Simulation summary

Rh5Y (space group P6/mmm); r²SCAN (remark: not checked against measurements; the lattice has imaginary phonons at 295 K in one or more functionals); share of the projected density of states at the Fermi level (Y d orbitals): 5 %; share of the projected density of states at the Fermi level (Rh s orbitals): 5 %; share of the projected density of states at the Fermi level (Rh p orbitals): 2 %; share of the projected density of states at the Fermi level (Rh d orbitals): 88 %
CaP2Pd2 (space group I4/mmm); r²SCAN (remark: not checked against measurements); share of the projected density of states at the Fermi level (P s orbitals): 4 %; share of the projected density of states at the Fermi level (P p orbitals): 41 %; share of the projected density of states at the Fermi level (P d orbitals): 1 %
CsCl-type RhTi; r²SCAN (remark: not checked against measurements; the lattice has imaginary phonons at 295 K in one or more functionals); share of the projected density of states at the Fermi level (Ti s orbitals): 2 %; share of the projected density of states at the Fermi level (Ti p orbitals): 1 %; share of the projected density of states at the Fermi level (Ti d orbitals): 56 %; share of the projected density of states at the Fermi level (Rh s orbitals): 3 %; share of the projected density of states at the Fermi level (Rh p orbitals): 2 %; share of the projected density of states at the Fermi level (Rh d orbitals): 36 %
L10 AuCu (space group P4/mmm); r²SCAN (remark: not checked against measurements; the lattice has imaginary phonons at 295 K in one or more functionals); share of the projected density of states at the Fermi level (Cu s orbitals): 17 %; share of the projected density of states at the Fermi level (Cu p orbitals): 12 %; share of the projected density of states at the Fermi level (Cu d orbitals): 20 %; share of the projected density of states at the Fermi level (Au s orbitals): 23 %; share of the projected density of states at the Fermi level (Au p orbitals): 11 %; share of the projected density of states at the Fermi level (Au d orbitals): 18 %